Crystal; Case; Theory; Remark; net Bader charge of the reacting Si atom at the TS [e]
methyl-functionalized amorphous SiO₂ (model of SiOCH) with 2.8 Si-CH₃/nm² and 1.4 OH/nm²; "reaction C5HF6O2* + H2 → Hhfac + H* at a full inhibitor layer of hexafluoroacetylacetone (enol) (bound by Hhfac + OH* → C5HO2F6* + H2O; 0.7 per nm²), simulation cell cross-section 1.45 nm²"; r2SCAN+rVV10; "one patch of a glass that a learned potential made; the slab may have a lower form"; 3.29